| Compound | Case | Method | Remark | ¹⁷O NMR quadrupolar coupling parameter C_Q [MHz] | EFG asymmetry parameter η |
|---|---|---|---|---|---|
| amorphous InGaZnO4 | O atom (bonded to 2 Ga and 1 Zn; 3.28 Å from the defect) at an O vacancy holding one H (charge -1; as H on metal; the missing O was bonded to 1 Ga and 2 Zn; nearest metals Ga at 1.8 Å, Zn at 2.1 Å, In at 2.5 Å, Zn at 3.0 Å and Zn at 3.4 Å) | DFT (r2SCAN) | such values missed their lab check; a learned potential made the glass; metals trap two of the electrons, and in HSE06 such forms are almost never as stable as charge +1; includes a lasting rearrangement of the glass | 4.75 | 0.67 |